Computed values

Calculations on LaRuGa3 in I4mm with r2SCAN yield a formation energy per atom of -0.55 eV/atom.
With PBEsol, we obtain for Y6IrO12 in R-3 a formation energy per atom of -3.10 eV/atom.